At the DD-r2SCAN level, Al on Si's site next to Al on Si's site in 4H-SiC (P63mc) (on the quasi-cubic site of Si and the quasi-cubic site of Si, net spin 2 μB at charge 0 and 1 μB at charge -1, in a metastable form at charge -1) (remark: the spin is unsure) shows an offset ΔQ of the potential energy curve minima for charge states 0 and -1 of 0.36 amu^½ Å and a largest atomic displacement between the 0 and -1 charge states of 0.03 Å.
At the HISS level, Nb on Hf's site next to Si on Hf's site in monoclinic HfO2 (P21/c) (net spin 0 μB at charge +1 and 1 μB at charge 0) shows an offset ΔQ of the potential energy curve minima for charge states +1 and 0 of 1.43 amu^½ Å and a largest atomic displacement between the +1 and 0 charge states of 0.11 Å.